First-principles data

* gas-phase reaction AlH2Me → AlHMe + H: PBE0-D3(BJ) Al-H bond length to the leaving ligand in the reactant 1.589 Å, total Wiberg-Mayer bond order to the leaving ligand 0.91, relaxed bond force constant k_relaxed for the bond that dissociates 207 N/m, Bader charge of the leaving ligand in the reactant -0.75 e, De (frozen fragment geometries) 350 kJ mol⁻¹
* amorphous InGaZnO4 (cooled at 3 K/ps), Zn atom (bonded to 5 O; 3.13 Å from the defect) at interstitial H (charge -1; as H on metal; nearest metals Zn at 1.8 Å, Zn at 2.0 Å, Ga at 2.0 Å, Ga at 2.8 Å and Zn at 3.1 Å): r2SCAN (remark: not checked against measurements; a learned potential made the glass; usually not the lowest form at this charge; without the cell's charged background, about 0.2 eV higher per unit of positive charge; with the core hole its sign may differ) initial-state Zn 1s core-level binding energy shift relative to the Zn average in the defect-free film 0.04 eV, initial-state zinc 1s core-electron binding energy minus that of the same atom without the defect 0.06 eV
* one Pt atom on free-standing graphene with a divacancy whose 4 rim atoms are alternately substituted by N and O: rev-vdW-DF2 on r2SCAN+rVV10 geometries (remark: the same calculation in r2SCAN+rVV10 missed its lab check) E_ads at the most favorable site, referenced to the isolated atom, positive for binding 3.06 eV, energy of the transition state for crossing the sheet, with the free atom as zero -2.16 eV, most favorable site energy, adatom on the perfect sheet as reference -1.20 eV, energy at the through-sheet saddle point with respect to an adatom on the defect-free sheet -0.30 eV
* a proton bound to O at the 180° domain wall on (010) in polar orthorhombic (Pca21) ZrO2, with the tetragonal pattern reversed and the polar layers in register, which is locally Pbca, charge +1, defect at (0.25, 0.75, 0.25) of the non-polar parent's cell, 3-fold O site, one defect per 54 Å² of wall, wall moving with oxygen crossing the cation plane: LDA on r2SCAN+rVV10 geometries (remark: not checked against measurements) Eb of the pristine domain wall (same wall area) 0.690 eV
* gas-phase ligand-exchange reaction BCl3 + Al(CH3)3 → BCl2CH3 + Al(CH3)2Cl: PW6B95-D3(BJ)//ωB97X-D3(BJ) (remark: not checked against measurements) heat of reaction ΔH at 298 K -113.2 kJ mol⁻¹
* Mo_4/CoSi2(111) (bare, Si-Co-Si-terminated), lowest-energy structure found, unreacted with the surface: RPBE (remark: the same calculation in r2SCAN+rVV10 missed its lab check; the flat form isn't level) average adatom–adatom binding energy per atom of the cluster, isolated-adatom reference (positive = attractive) -0.63 eV, E_f/atom, referenced to the bulk metal 0.79 eV, Eb/n relative to isolated gas-phase atoms (positive = bound) 4.86 eV, ΔE of fission into supported clusters of size 2 and 2 0.93 eV
* W(110) (clean surface), reaction WCl5 → WCl4* + Cl* at a full inhibitor layer of (dimethylamino)trimethylsilane (bound by SiMe3(NMe2) → SiC5H14N* + ½ H2; 2.0 per nm²), less one molecule per cell,, slab cell with a surface area of 1.48 nm²: optB88-vdW//r2SCAN+rVV10 (remark: not checked against measurements; other bonds change too) energy change of reaction from isolated reactants to adsorbed products -6.67 eV
* polycrystalline NiSi (MnP structure) interconnect line with a 1 nm insulating liner, trench twice as deep as wide, 295 K, diffuse walls, grain length three times the conductor's width: r2SCAN + a Boltzmann-Landauer line model (remark: not checked against measurements; some of the line model's inputs missed their lab checks; the grain boundaries' resistance may not be converged; the grain boundaries' resistance may depend on the cell) linear resistance (R per unit length) of the line in a 12 nm wide trench 1090 Ω/μm
* the reaction Ru(EtCp)2* → Ru(EtCp)* + (EtCp)* on Ru(10-11): harmonic transition-state theory on RPBE//rev-vdW-DF2 (remark: the saddle is mainly another motion than the bond's breaking; the reactant is unbound in this method, so this means little) log10 k_fwd (s⁻¹) at 200 °C -1.1, log10 k_fwd (s⁻¹) at 300 °C 1.5, log10 k_fwd (s⁻¹) at 400 °C 3.3
* clean (001) surface of C54-type TiSi2, reaction MoO2Br2 → MoO2* + Br* + Br* (in which further bonds part too), slab cell with a surface area of 1.57 nm²: RPBE//r2SCAN+rVV10 (remark: not checked against measurements; other bonds change too; the slab has a lower form) energy change of reaction from isolated reactants to adsorbed products -4.41 eV
* a shorted capacitor of wurtzite Al0.67Sc0.33N (0001) between Ti-ended TiN(111) electrodes, 8 cation planes thick, ordered alloy with zigzag chains of the rarer cation, rock-salt TiN strained to fit the film, abrupt single-domain model, with 1 N added for each outermost cation at its top interface, polarized away from the top interface: RPBE on r2SCAN+rVV10 geometries (remark: the same calculation in HSE06 missed its lab check; the electrode is strained by up to 5.6%; an electrode reconstructed) φBn at the interface where P points from the electrode into the film 1.91 eV, electron SBH at the interface on the head side of the polarization vector 1.46 eV, Schottky barrier for holes ΦBp (P away from the contact) 0.99 eV, p-type Schottky barrier with polarisation pointing towards the interface 1.44 eV
* single Mo atom on free-standing ML 1T-HfS2 with a top-bottom S vacancy pair at the shortest possible separation: r2SCAN+rVV10 (remark: not checked against measurements; assumes that the spin changes freely) penetration barrier through the sheet from the landing site 1.57 eV
* extra Sn atom in fluorosilicate glass (SiOF) with 7% F, mean of per-cell minimum-energy sites: PBEsol on r2SCAN geometries (remark: not checked against measurements; the glass is a bond-switching model) double donor level (2+/+) above Ev 2.22 eV, donor level (+/0) above Ev 3.36 eV
* BH* dissociation to B* and H* on the Ir(111) surface: harmonic transition-state theory on RPBE//rev-vdW-DF2 log10 k_fwd (s⁻¹) at 200 °C 8.1, log10 k_fwd (s⁻¹) at 300 °C 8.9, log10 k_fwd (s⁻¹) at 400 °C 9.5, log10 of the site-normalized backward rate constant in s⁻¹ at unit coverages, 300 °C 11.7
* 2H-aluminium nitride, substitutional Si impurity at the Al site, charge 0, spin 1/2, about Cs symmetry, nucleus: Al with 4 N at 1.87 to 1.90 Å, 3.13 Å from the atom with the most spin, mean of 2 alike: PBEsol on HSE06 geometries (remark: this charge is never the stable one) ²⁷Al quadrupolar coupling constant -2.57 MHz, site spin magnetisation (Voronoi-cell integration) 0.013 electrons
* Cu(111) (clean surface), inhibitor layer of trichloro(propyl)silane (bound by Si(nPr)Cl3 → SiC3H7Cl2* + Cl*), slab cell with a surface area of 1.48 nm²: RPBE//r2SCAN+rVV10 (remark: r2SCAN+rVV10 missed its lab check on layers' densities and losses) reaction energy per additional molecule on increasing the coverage from 0 to 0.7 nm⁻² 0.60 eV, reaction energy per additional molecule on increasing the coverage from 0.7 to 1.3 nm⁻² 0.64 eV, reaction energy per additional molecule on increasing the coverage from 1.3 to 2 nm⁻² 1.11 eV, reaction energy per additional molecule on increasing the coverage from 2 to 2.7 nm⁻² 2.51 eV
* arsenic–gold neutral-atom pair in isolation, lowest electronic state found, head-on collision, vs. center-of-mass energy: scalar-relativistic PBE0 (remark: not checked against measurements) distance of closest approach r0 at E = 1 eV 1.846 Å, distance of closest approach r0 at E = 3 eV 1.765 Å, distance of closest approach r0 at E = 10 eV 1.607 Å, distance of closest approach r0 at E = 30 eV 1.407 Å, distance of closest approach r0 at E = 100 eV 1.158 Å, distance of closest approach r0 at E = 300 eV 0.927 Å
* β-Si3N4(0001) surface bearing 6.0 NH2 and 6.0 NH per nm², with adsorbed H2, associative (non-dissociative) adsorption at 0.67 nm⁻²: ωB97M-V//r2SCAN+rVV10 (remark: not checked against measurements) energy of adsorption, negative when adsorption is favorable -0.07 eV
* NbPd2 [Immm], r2SCAN structure, axes a < b < c: LAK areal ballistic conductance for transport normal to the (111) plane 0.993 ×10¹⁵ S/m²
* 2H-MoSe2 (P63/mmc) with V on 12.5% of the Mo sites (2.0×10²¹ cm⁻³), bulk layered crystal, periodic array of neutral dopants, at the undoped r2SCAN+rVV10 lattice, no spin-orbit coupling: LAK on r2SCAN+rVV10 geometries (remark: not checked against measurements) doping-induced shift of the lowest sublevel of the split Ec (minority spin, ↓) 0.102 eV, spectral weight (SW) of the lowest-energy minority-spin level arising from CBM splitting 84 %, change in energy with doping of the next-to-lowest level split from the bottom of the conduction band, for minority spin 0.214 eV, spectral weight of the second-lowest minority-spin level derived from the conduction-band edge 12 %
* alpha-quartz silicon(IV) oxide [P3221, No. 154], substitutional Ga impurity at the Si site complexed with a substitutional C impurity at the Si site, charge 0, spin 1/2, about C1 symmetry, nucleus: Si with 4 O at 1.60 to 1.66 Å, 1.66 Å from the atom with the most spin: HSE06 (remark: the isotropic part lacks core polarization) ²⁹Si isotropic hyperfine coupling constant 40.0 MHz, ²⁹Si dipolar hyperfine coupling T (A∥ = a_iso + 2T) -0.93 MHz
* O at the coincidence interface of Ir(111) with Al-terminated α-Al2O3(0001), one solute atom per 0.77 nm², matched at 3:1 surface cells, rotated by 30°, Al2O3 strained by -1.1% and -1.1%: PBEsol (remark: the same calculation in r2SCAN missed its lab check; an idealized interface, with no sites tried inside the Al2O3; the cell's two interfaces act on each other across the thin layer) Rice-Wang change in work of separation per solute atom, solute on the Al2O3 fracture surface (negative if embrittling) 0.60 eV
* Ge(111), with one Cl on each top Ge atom, etch step (*Ge)3GeCl + H2O(g) + H2O(g) → (*Ge)3Ge(OH) + HCl(g) + H2O(g) (H2O replacing Cl, with a second H2O as the proton's relay), 1.25 nm² cell: HSE06-D3(BJ)//r2SCAN+rVV10 with a CCSD(T) cluster correction (remark: not checked against measurements) energy change on co-adsorbing the two unreacted molecules (negative means bound) -0.40 eV, relative energy of the separated products (separated reactants = 0) 0.54 eV, final-state energy relative to the separated reactants (products still adsorbed) -0.01 eV, ΔE for desorbing both volatile reaction products 0.55 eV
* amorphous indium gallium zinc oxide with an atomic ratio of In:Ga:Zn = 5:1:6, O atom (bonded to 4 Zn; 2.95 Å from the defect) at an O vacancy holding one H (charge -1; as H on metal; the missing O was bonded to 2 In and 2 Zn; nearest metals In at 1.6 Å, In at 1.9 Å, In at 2.5 Å, Zn at 2.5 Å and Zn at 2.8 Å): r2SCAN (remark: not checked against measurements; a learned potential made the glass; it may ionize in a larger cell; metals trap two of the electrons, and in HSE06 such forms are almost never as stable as charge +1; includes a lasting rearrangement of the glass; without the cell's charged background, about 0.2 eV higher per unit of positive charge; with the core hole its sign may differ) initial-state O 1s core-level binding energy shift relative to the O average in the defect-free film -0.09 eV, initial-state oxygen 1s core-electron binding energy minus that of the same atom without the defect 0.01 eV